Calculated properties

In2AuSb (space group F-43m), on the lattice of Li2AuSb
functional: DFT (PBEsol)
computed bandgap energy: 0.0 eV

Co3Au2Ag3Sn4 (space group P2/m)
functional: DFT (PBE)
ΔEf: 0.1 eV/atom

SrSm (space group R-3m)
functional: DFT (PBE)
density: 4.196 g cm⁻³
average nearest-neighbor distance ⟨dNN⟩: 4.025 Å
cell parameter a: 4.025 Å
lattice constant c: 20.14 Å
⟨d⟩ from the Sr site to its 12 NNs: 4.054 Å

TiMoN (space group R3m)
functional: DFT (PBE)
lowest Γ-point phonon frequency excluding acoustic modes (imaginary reported as negative): 191.3 cm-1

Ti2Te3 (space group P-31c)
functional: r²SCAN+rVV10
average DOS within approximately ±0.4 eV of the Fermi level: 0.733 states/eV per atom

LaB6 (space group Pm-3m)
functional: MACE-MPA-0 (machine-learned potential)
GH: 104.3 GPa
E_VRH: 267.0 GPa
elastic modulus C11: 417.9 GPa
elastic modulus C12: 94.20 GPa
elastic modulus C44: 77.15 GPa
Poisson's ratio from the Hill-averaged bulk and shear moduli: 0.280
expt.: Young's modulus = 479 GPa (CaB6 type), C11 = 474 GPa (single crystal, 200 K, ultrasonic), C12 = 18 GPa (single crystal, 200 K, ultrasonic), C44 = 84 GPa (single crystal, 200 K, ultrasonic), Poisson's ratio = 0.2

Sc2Se2Te, ultrathin sheet, in-plane strain: -0.75%, biaxial
functional: GLLB-SC
computed bandgap energy: 1.1 eV

Zn2GeGa5 (space group P3m1)
functional: optB88-vdW
remark: doubtful: it includes the strain energy of another functional's geometry
ΔEf: 0.1 eV/atom

TaNb2CN2 (space group P-6m2), +4.5% biaxial strain in the (0001) plane, other dimensions held
functional: DFT (PBEsol)
average DOS within approximately ±0.2 eV of the Fermi level: 0.457 states/eV per atom
energy relative to the unstrained structure: 96.91 meV atom⁻¹
direction-averaged in-plane stress σip (positive for tension): 29.08 GPa

Zn4ZrGeSi2N8 (space group P1)
functional: PET-OMat-S (machine-learned potential)
ΔEf: -0.7 eV/atom

LaScSi2O7 (space group C2), pressurized to 16 GPa
functional: DFT (PBE)
remark: doubtful
hole effective mass mh* harmonically averaged over directions: 1.716 m_e

HfZrNi2Si4 (space group Pm)
functional: DFT (PBEsol)
average DOS within approximately ±0.2 eV of the Fermi level: 0.280 states/eV per atom

W7Ta (space group C2/m)
functional: DFT-LDA
remark: doubtful: it includes the strain energy of another functional's geometry
ΔEf: 0.0 eV/atom

MgZnO2 (space group Pm), (010) in-plane biaxial strain of +2%, no out-of-plane cell relaxation
functional: GLLB-SC
electron band mass: 0.35 m_e

LaAu2 (space group P6/mmm)
functional: PET-OMat-S (machine-learned potential)
ΔEf: -0.8 eV/atom

chalcopyrite CuInSe2 (space group I-42d), -3% uniaxial strain parallel to [001]
functional: DFT (PBE)
computed bandgap energy: 0.0 eV
expt.: unstrained CuInSe2 (chalcopyrite, I-42d): band gap = 1.04 eV